When the band of the bend of OH bonded to Si (mixed with the Si-O stretch of OH bonded to Si; motion of the slab's own bonds; the 3rd highest in wavenumber of 3 such; 2 modes per cell) at the reacting site before the step O-H* + SiMe3(OMe) → O-SiMe2(OMe)* + CH4 on amorphous SiO2 surface with 4.1 OH groups per nm² (A_cell = 1.5 nm²) is calculated with rev-vdW-DF2 (remark: not checked against measurements; one small patch, and a learned potential made the glass), the infrared intensity (per cell, field normal to the surface) is 86 km/mol.